Q: What does DFT-r2SCAN give for CsZr2N3 (I4/mmm)?
A: The incompressibility is 147 GPa.

Q: What does DFT-r2SCAN give for the (0001) Ti3Au4C2 surface (R-3m)?
A: The work function Φ is 5.01 eV.

Q: What does r2SCAN+rVV10 give for GeNb3S6 (P63/mcm)?
A: The shear elastic modulus is 52 GPa and the Young's modulus E is 124 GPa.

Q: What does DFT-r2SCAN give for Li8Zr4AsN7 (P3m1)?
A: The magnetization M is 0.00 μ_B/atom.

Q: What does the study of a defect (r2SCAN, against HSE06's band edges) give for the oxygen vacancy (V_O) in orthorhombic Y2TiO5 (Pnma)?
A: The O vacancy formation energy under O-poor conditions with the Fermi level at mid-gap is -1.46 eV.

Q: What does DFT-r2SCAN give for the (11-23) LiCuSi2B12 surface (R3m)?
A: The E_surf is 1.93 J/m².

Q: What does DFT-r2SCAN give for NaY4C3 (P63/mmc)?
A: The V/N is 22.2 Å³ per atom.

Task: estimate the DFT-r2SCAN result for CeBiHf10O24 (P1).
Answer: E_f -3.52 eV atom⁻¹

Task: estimate the DFT-r2SCAN result for Sc4Pt12Be (Im-3m).
Answer: V/N 15.5 Å³ per atom

Q: What does HSE06+D3 give for Cd(OH)Cl (R-3m)?
A: The mass density is 4.47 g/cc and the energy relative to the most stable decomposition products is 85 meV/atom.

Task: estimate the DFT-r2SCAN result for a neutral Se vacancy in MgMo6Se8 (P-1).
Answer: change in total cell magnetization due to one vacancy 0.00 μ_B

Q: What does r2SCAN+U give for CoMn2O4 (I41/amd)?
A: The shear elastic modulus is 60 GPa and the Young's modulus E is 159 GPa.